clean Si(111)-(2×2) adatom reconstruction, neutral Ge atom on Si's site, A = 1.54 nm² per surface cell by RPBE//r2SCAN+rVV10 (remark: r2SCAN+rVV10 missed its lab check) -> segregation energy from the sixth atomic layer to an adatom's place (negative if favourable) -0.42 eV, segregation energy from the sixth atomic layer to the top atomic layer (a site that bears an adatom) (negative if favourable) -0.16 eV, segregation energy from the sixth atomic layer to the top atomic layer (a threefold site) (negative if favourable) -0.36 eV, segregation energy, 6th atomic layer → 2nd atomic layer (negative = favourable) -0.06 eV, E_seg(6→3), negative = favourable -0.04 eV
H-covered GaN(0001) with a 2×2 N-adatom reconstruction, neutral C atom on N's site, A = 1.05 nm² per surface cell by HSE06-D3(BJ)//r2SCAN+rVV10 (remark: r2SCAN+rVV10 missed its lab check; includes a rearrangement of the surface; the polar slab has an unscreened field) -> segregation energy from the sixth atomic layer to an adatom's place (negative if favourable) -1.04 eV